Calculated properties

According to CCSD(T)//PBE0-D3(BJ), the gas-phase reaction Sn(CH2tBu)Cl3 → SnCl3 + CH2tBu has a DH_298 (bond dissociation enthalpy) of 289.1 kJ/mol.
According to r2SCAN on r2SCAN+rVV10 geometries, a surface Ni atom (bonded to 5 Si, and to I of the adsorbate; level with the adsorbate-free surface's top heavy atom) beside reacted SiH2I2 (split into SiH2 (on Ni and Si), I (on Ni) and I (on Si)) on bare NiSi (010) substrate (Pnma axes, b < a, c) (coverage 0.89 × 10¹⁴ cm⁻²) (remark: the thin slab distorts; the surface is metastable, as it has a lower form; other products may be lower) has a ground-state QTAIM charge of Ni of -0.17 e and a Bader atomic charge q(Ni) in the core-hole final state, hole charge counted of 0.15 e.
At the harmonic transition-state theory on rev-vdW-DF2 level, the reaction Ta((CH3)3CN)(N(CH3)2)2(NH2)* → Ta((CH3)3CN)(HN(CH3)2)(N(CH3)2)(NH)* on N-terminated ε-TaN(10-11) (remark: this method missed its lab check on barriers) shows a base-10 logarithm of the forward reaction rate constant in s⁻¹ at 200 °C of 6.7, a base-10 logarithm of the forward reaction rate constant in s⁻¹ at 300 °C of 8.1, a base-10 logarithm of the forward reaction rate constant in s⁻¹ at 400 °C of 9.0 and a 300 °C reverse rate constant, log10(k/s⁻¹) of 3.7.
At the DFT-r2SCAN level, B on N's site in wurtzite GaN (P63mc) (charge +4, B relaxed off the site, like an interstitial beside a vacancy) shows a B–N distance for the 3 nearest N atoms among the neighbors of B and of its initial site of 1.49 Å, a B–Ga distance for the 3 nearest Ga atoms among the neighbors of B and of its initial site of 2.27 Å, a boron–gallium separation for the 4th to 5th nearest Ga atoms in the combined coordination environment of B and its original site of 2.66 Å, a d(B–Ga) for the 6th closest Ga atom among the neighbours of B and of its initial site of 4.15 Å and a d(B–Ga) for the 7th closest Ga atom among the neighbours of B and of its initial site of 4.92 Å.
At the transition-state theory on HSE06-D3(BJ)//r2SCAN+rVV10 level, the ligand transfer F* + B(CH3)3 → CH3* + BF(CH3)2, which hands CH3 to a top Hf atom (originally bonded to 5 F and 3 O) on surface-fluorinated monoclinic HfO$_{2}$($\bar{1}$11) (F coverage: 18.3 atoms/nm²) (1.31 nm² supercell) (remark: r2SCAN+rVV10 missed its lab check on barriers; the starting site has a lower form; the surface is metastable, as it has a lower form) shows a lg(r/s⁻¹) per free surface site at 150 °C, starting from the gas at a pressure of 1 Torr of -11.9, a lg(r/s⁻¹) per free surface site at 250 °C, starting from the gas at a pressure of 1 Torr of -9.7, a lg(r/s⁻¹) per free surface site at 350 °C, starting from the gas at a pressure of 1 Torr of -8.2, a lg(k/s⁻¹) at 150 °C, reactant already adsorbed of -5.2, a lg(k/s⁻¹) at 250 °C, reactant already adsorbed of -2.2 and a lg(k/s⁻¹) at 350 °C, reactant already adsorbed of -0.1.
In the lab, Ge (Fd-3m) shows a defect level above the valence band of 0.011 eV (for Ga, shallow acceptor). In the lab, Ge (diamond, Fd-3m) shows a defect level above the valence band of 0.0108 eV (for Ga, acceptor). According to r2SCAN with HSE06 band edges + a hydrogenic model with r2SCAN's band mass, Ga on Ge's site in diamond-cubic Ge (Fd-3m) (remark: an unsure finite-size correction; spin-orbit coupling matters here, and is left out; this method missed its lab check) has a (0/-) CTL above the VBM of 0.01 eV and a (0/-) CTL below the CBM of 0.75 eV.
At the rev-vdW-DF2 level, Cp-covered Ru(10$\bar{1}$1) (supercell area of 1.59 nm²) (remark: at best metastable in rev-vdW-DF2; a forced packing, past saturation) shows a work function at an adsorbate density of 5.0 nm⁻² of 4.21 eV and an average Bader charge per adsorbate at a coverage of 5.0 nm⁻² of -0.39 e.
According to r2SCAN molecular dynamics, the recoil ejection of Al from the surface of Al(111) without adsorbates (outermost Al atom (9 Al–Al bonds to the surface) given a recoil energy of 4.55 eV along the outward normal, 0.83 nm² cell, 0 K, single trajectory) has a net upward shift of the aluminum atom 81.32 fs into the trajectory of 3.55 Å and a net upward shift of the aluminum atom 102.86 fs into the trajectory of 4.08 Å.
According to optB88-vdW//r2SCAN+rVV10, the reaction [S]* + Ru(tmm)(CO)3 → [S]Ru(tmm)(CO)2* + CO (Ru(tmm)(CO)3 = tricarbonyl(trimethylenemethane)ruthenium) at a full inhibitor layer of butanethiol (bound by BuSH → C4H9* + S* + ½ H2; 2.7 per nm²), less one molecule per cell, on bare W(110) (1.48 nm² cell) (remark: not checked against measurements; other bonds change too) has an energy of the adsorbed products relative to the separated reactants of -2.22 eV.
According to RPBE, a near-interface Si dangling bond with three C back-bonds at SiO$_{2}$ on both polar faces of 4H-SiC, in model 2 (0.7 Å into the 4H-SiC from interface 1, the Si face, (0001), of 4H-SiC against SiO2, total charge 0, reaction: Si• + H2 → Si-H + H) (remark: one path at one site in one model; no saddle lies above both ends; the same calculation in HSE06 missed its lab check) has a transition-state energy relative to the isolated neutral dangling bond and gas-phase H$_{2}$ of 1.59 eV.
According to HSE06 ΔSCF on r2SCAN geometries, an O atom (of a hydroxyl; neighbours In at 2.17 Å (which has 6 O), In at 2.18 Å (6 O), In at 2.37 Å (4 O); H at 0.990 Å; 0.99 Å from the defect) at interstitial H (charge -1; as a hydroxyl; nearest metals Zn at 2.2 Å, In at 2.6 Å, Ga at 2.6 Å, In at 2.7 Å and In at 2.8 Å) in melt-quenched amorphous InGaZnO$_{4}$ (quench rate 3 K/ps) (remark: a learned potential made the glass; metals trap two of the electrons, and in HSE06 such forms are almost never as stable as charge +1; includes a lasting rearrangement of the glass; without the cell's charged background, about 0.2 eV higher per unit of positive charge) has an O 1s XPS binding energy shift vs. the mean over O atoms in the defect-free film of 1.18 eV.
At the ωB97X-D3(BJ) level, gaseous WCl5(OEt)⁻ (doublet, anion of: pentachloro(ethoxo)tungsten) shows a Hirshfeld charge of the tungsten atom of 0.49 e, a least positive Hirshfeld partial charge among the chlorine atoms of -0.30 e, a most positive Hirshfeld charge on a single Cl atom of -0.24 e, a Hirshfeld charge on the ethoxy ligand of -0.10 e, an integrated spin density on the W atom (Hirshfeld partitioning) of 0.78 and a least positive Hirshfeld spin population of any chlorine atom of 0.00.